First-principles data

Within DD-PBE0 on HSE06 geometries, a defect pair of a hydrogen interstitial and oxygen-site nitrogen in hexagonal lanthanum sesquioxide (S = 1/2 center in the -1 charge state, on the O sublattice, 6-fold coordinated by La at 2.73 Å on average, pseudo-C_3v) (remark: this charge is never the stable one) is found to have a N↑ − N↓ summed over all H atoms of 0.19 electrons, a N↑ − N↓ summed over all La atoms of 0.41 electrons, a N↑ − N↓ summed over all N atoms of 0.05 electrons and a N↑ − N↓ summed over all O atoms of 0.35 electrons. Within DD-PBE0 on HSE06 geometries, a defect pair of a hydrogen interstitial and hafnium-site tantalum in baddeleyite-type hafnium(IV) oxide (spin-1/2 center with charge -1 and roughly C1 symmetry) is found to have a N↑ − N↓ summed over all H atoms of 0.00 electrons, a N↑ − N↓ summed over all Hf atoms of 0.07 electrons, a N↑ − N↓ summed over all O atoms of 0.23 electrons and a N↑ − N↓ summed over all Ta atoms of 0.70 electrons.